1. PtVMoSe6, neutral selenium monovacancy (next to 2 Mo and 1 V) in a sheet, supercell size: 27 atoms: HSE06 near-Fermi-level density of states (DOS, window half-width ≈ 0.4 eV) 0.216 states/eV per atom
2. Pt3Pd13 in Amm2, neutral Pd vacancy (site 6 of 7), 32-atom cell: SOGGA11 near-Fermi-level density of states (DOS, window half-width ≈ 0.4 eV) 1.644 states/eV per atom
3. BaPd2Sb2 in No. 129: r²SCAN+SOC near-Fermi-level density of states (DOS, window half-width ≈ 0.4 eV) 0.502 states/eV per atom
4. Nb in No. 229: r²SCAN near-Fermi-level density of states (DOS, window half-width ≈ 0.4 eV) 1.418 states/eV per atom
5. MoCuAl2 in Cmmm, neutral N interstitial, 32-atom cell, from the pure elements: HSE06 (remark: doubtful: it includes the strain energy of another functional's geometry) E_f 0.24 eV
6. chalcopyrite ZnSnP2, substitutional copper on the zinc site, 1/8 substitution: r²SCAN-L (remark: doubtful: it includes the strain energy of another functional's geometry) substitutional energy 0.99 eV
7. CaLa2Ni4Ga2 in No. 12, (010)-oriented surface, 6.2 Å slab: BEEF-vdW (remark: doubtful: it includes the strain energy of another functional's geometry) specific surface energy 1.13 J/m²
8. zircon-type LuCrO4, (110)-oriented surface, 7.4 Å slab: PBEsol near-Fermi-level density of states (DOS, window half-width ≈ 0.2 eV) 0.542 states/eV per atom, spin polarization around the Fermi energy 98.64 %, maximum local spin moment 1.323 μB
9. MgAgCl3 in R-3, (11-20) surface, 9.7 Å film: PBEsol ionization potential 6.91 eV
10. Y8As4PSe3 in R-3m, neutral Se vacancy, 32-atom cell, from the pure elements: r²SCAN+rVV10 E_f 4.84 eV
11. NbVMn2 in No. 123: HSE06 near-Fermi-level density of states (DOS, window half-width ≈ 0.2 eV) 0.235 states/eV per atom
12. Nb2Mo2CN3 in No. 10: r²SCAN+rVV10 volume per atom 10.3 Å³ per atom
13. normal spinel Mg2SnO4: MACE-MPA-0 (machine-learned potential) bulk elastic modulus 148 GPa
14. TaFePt14 in No. 123, neutral oxygen interstitial, supercell size: 32 atoms: vdW-DF2 near-Fermi-level density of states (DOS, window half-width ≈ 0.4 eV) 1.017 states/eV per atom, spin polarization around the Fermi energy -6.45 %, total magnetic moment per cell 8.602 μB, maximum local spin moment 3.045 μB
15. TiMnRuSi in No. 216, neutral antisite titanium on the manganese sublattice, supercell size: 32 atoms: r²SCAN+rVV10 near-Fermi-level density of states (DOS, window half-width ≈ 0.4 eV) 0.591 states/eV per atom, spin polarization around the Fermi energy -75.55 %, total magnetic moment per cell 4.874 μB, maximum local spin moment 1.075 μB
16. Sc5As2Se2 in Cmce, Y substituting for Sc (next to 4 As and 2 Se), 1 in 20: HSE06 substitutional energy 0.44 eV
17. SrNiIn4 in No. 63, (110)-oriented surface, 4.3 Å slab: PBEsol (remark: doubtful) near-Fermi-level density of states (DOS, window half-width ≈ 0.2 eV) 0.737 states/eV per atom
18. CdZn3S3Te in Cm, P substituting for S (site 3 of 3), 1 in 12: r²SCAN a-axis length 15.10 Å, lattice parameter b 3.886 Å, cell length c 7.034 Å, doped-site bond distance d_avg, averaged over the 4 nearest neighbours 2.315 Å, ΔV_atom/V_atom -0.549 %
19. ZnGeAs2 in No. 40: HSE06 (remark: doubtful: it includes the strain energy of another functional's geometry) ΔHf -0.20 eV/atom; vs experiment: ZnGeAs2 (I-42d): formation enthalpy = -73.2 kJ/mol, or -0.19 eV/atom
20. CsRbCd2P2 in No. 164, (11-20)-oriented surface, 6.6 Å slab: mBEEF ionization potential 3.87 eV
21. Rb2TeBr2Cl2I2 in C2/m: LAK (remark: doubtful: it includes the strain energy of another functional's geometry) ΔHf -1.31 eV/atom
22. Fe3Al in No. 225: r²SCAN+rVV10 near-Fermi-level density of states (DOS, window half-width ≈ 0.4 eV) 0.760 states/eV per atom, spin polarization around the Fermi energy -54.88 %, maximum local spin moment 2.652 μB; vs experiment: ordered moment = 1.46 μB (D03, for Fe, Fe1 site)
23. NaHgSe in No. 12, (010)-oriented surface, 10.7 Å slab: PET-OMat-S (machine-learned potential) specific surface energy 0.17 J/m²
24. WPO5 in No. 15, substitutional selenium on the oxygen site (site 3 of 3), 1/20 substitution: r²SCAN near-Fermi-level density of states (DOS, window half-width ≈ 0.4 eV) 0.406 states/eV per atom